Calculated properties

Formula, System, Theory, Remark, ¹⁸¹Ta anisotropic hyperfine parameter b (A∥ = a + 2b) [MHz]
monoclinic HfO₂, "hafnium-site magnesium adjacent to hafnium-site tantalum (MgHf–TaHf), charge 0, spin 1/2, about C1 symmetry, nucleus: Ta with 7 O at 1.88 to 2.27 Å, part of the defect, 3.72 Å from the atom with the most spin", DD-PBE0 on HSE06 geometries, transition-metal guests' couplings missed their lab check; this charge is never the stable one; the isotropic part lacks core polarization, -0.10